BiGaO3 (R-3c) was studied in SevenNet-l3i5 (machine-learned potential), where its atomic volume equals 12.0 Å^3/atom. Mg5TeSe4 (Immm) (-1% biaxial strain in the (100) plane) was studied in HSE06 (remark: doubtful), where its electron effective mass m* equals 0.27 m_e. Within r²SCAN, Hf5Te4 (No. 87) is found to have an a-axis lattice constant of 10.70 Å, a unit cell dimension c of 3.788 Å, a crystallographic density Dx of 10.74 g/cm3, a nearest-neighbor distance averaged over all atoms of 2.923 Å, a shortest center-to-vertex distance in the Te coordination polyhedron of 2.902 Å and a first-shell Te bond distance (max.) of 3.089 Å. SnGe2SiTe8 (No. 81) was studied in r²SCAN (remark: doubtful: it relaxed to a cell whose proportions differ from the given one's by over 8%), where its median optical transition energy E_med equals 3.813 eV. Within LDA, YGa2AlN4 (I-4) (remark: doubtful: it includes the strain energy of another functional's geometry) is found to have a heat of formation of -1.10 eV per atom. Hf3Nb4N7 (No. 12) was studied in LDA (remark: doubtful: it includes the strain energy of another functional's geometry), where its heat of formation equals -1.73 eV per atom. CaCdCu4O6 (No. 25) (+1% biaxial strain in the (001) plane) was studied in vdW-DF3-opt1, where its density of states within about 0.4 eV of the Fermi energy equals 0.292 states/eV per atom. Fe2Sb3 (R-3c) was studied in SevenNet-0 (machine-learned potential) (remark: doubtful: it relaxed to a cell whose proportions differ from the given one's by over 8%), where its atomic volume equals 19.8 Å^3/atom.